Compound & Case & Method & Remark & Result \\
\hline
bare TiN(100) & reaction SiH3(NSi2H6) → SiH2(NSi2H6)* + H* at a full inhibitor layer of butanethiol (bound by BuSH → C4H9S* + ½ H2; 5.6 per nm²), less one molecule per cell,, 1.78 nm² cell, gas at 10 Pa & transition-state theory on r2SCAN+rVV10 & not checked against measurements; the reference layer relaxed to a lower form; with estimated vibrations & log10 of the reverse rate constant in s⁻¹ (250 °C) 2.9; log10 of the reaction probability per collision (250 °C) -18.6 \\
wurtzite CoO(0001) with 5.7 bridging OH per nm² (a model of native cobalt oxide) & reaction O-H* + Ru(tmm)(CO)3 → O-Ru(CO)3(tmm·H)* (Ru(tmm)(CO)3 = tricarbonyl(trimethylenemethane)ruthenium) at a full inhibitor layer of butanethiol (bound by BuSH + OH* → C4H9S* + H2O; 5.7 per nm²), less one molecule per cell,, A = 1.40 nm², P = 10 Pa & transition-state theory on r2SCAN+rVV10 & not checked against measurements; a higher saddle may lie on the way; from a constrained structure, not a true saddle; other bonds change too; with estimated vibrations & log10 of the reverse rate constant in s⁻¹ (250 °C) -2.3 \\
clean tungsten (110) surface & reaction MoF6 → MoF5* + F* at a full inhibitor layer of (dimethylamino)trimethylsilane (bound by SiMe3(NMe2) → SiC5H14N* + ½ H2; 2.0 per nm²), A = 1.48 nm², P = 10 Pa & transition-state theory on r2SCAN+rVV10 & not checked against measurements; an unconfirmed saddle; the inhibitors move aside, over an unknown barrier; with estimated vibrations & log10 of the reverse rate constant in s⁻¹ (400 °C) 5.9; log10 of the reaction probability per collision (400 °C) 0.0 \\
bare NiSi(010), in the setting Pnma, whose b is the shortest axis & reaction Ru(EtCp)2 → Ru(EtCp)* + EtCp* (Ru(EtCp)2 = bis(ethylcyclopentadienyl)ruthenium) at a full inhibitor layer of aniline (bound by aniline → C6H6N* + H*; 2.7 per nm²), less one molecule per cell,, 1.13 nm² cell, gas at 10 Pa & transition-state theory on rev-vdW-DF2//r2SCAN+rVV10 & not checked against measurements; from a constrained structure, not a true saddle; the slab has a lower form; with estimated vibrations & log10 of the reverse rate constant in s⁻¹ (250 °C) -2.9; log10 of the reaction probability per collision (250 °C) -8.0 \\
amorphous Si3N4 with 4.3 NH2 and 4.3 NH per nm² & reaction NH2* + ethanedithiol → C2H5S2* + NH3 (ethanedithiol = 1,2-ethanedithiol), 1.16 nm² cell, gas at 10 Pa & transition-state theory on HSE06-D3(BJ)//r2SCAN+rVV10 & r2SCAN+rVV10 missed its lab check on sticking probabilities; its edge-sharing tetrahedra may be unusually reactive; one patch of a glass that a learned potential made; the saddle covers only part of the step; the slab has a lower form & log10 of the reverse rate constant in s⁻¹ (250 °C) 1.9 \\
clean ruthenium (0001) surface & reaction C7H18NSi* + H2 → SiMe3(NEt2) + H* at a full inhibitor layer of (diethylamino)trimethylsilane (bound by SiMe3(NEt2) → SiC7H18N* + ½ H2; 1.9 per nm²), A = 1.57 nm², P = 10 Pa & transition-state theory on r2SCAN+rVV10 & this method missed its lab check on layers' densities and losses; the saddle covers only part of the step & log10 of the reverse rate constant in s⁻¹ (250 °C) 9.4; log10 of the reaction probability per collision (250 °C) -1.6 \\
clean copper (111) surface & reaction CCTBA → Co2(CO)5(C6H10)* + CO* (CCTBA = dicobalt hexacarbonyl tert-butylacetylene) at a full inhibitor layer of aniline (bound by aniline → C6H6N* + ½ H2; 5.4 per nm²), less one molecule per cell,, A = 1.48 nm², P = 10 Pa & transition-state theory on r2SCAN+rVV10 & not checked against measurements; a higher saddle may lie on the way; a product has no bond to the surface, and might desorb; a surface atom is drawn up, over an unknown barrier; an unconfirmed saddle; with estimated vibrations & log10 of the reverse rate constant in s⁻¹ (250 °C) 2.9 \\
hydroxylated monoclinic HfO2(-111), with 2.3 terminal OH and 2.3 bridging OH per nm² & reaction [C4H9S]* + MoO2Cl2 → Cl* + [C4H9S]MoO2Cl* at a full inhibitor layer of butanethiol (bound by BuSH + OH* → C4H9S* + H2O; 3.8 per nm²), less one molecule per cell,, 1.31 nm² cell, gas at 10 Pa & transition-state theory on optB88-vdW//r2SCAN+rVV10 & not checked against measurements; from a constrained structure, not a true saddle; in the adsorbed product the ligand only bridges to the surface; with estimated vibrations & log10 of the reverse rate constant in s⁻¹ (400 °C) 7.6 \\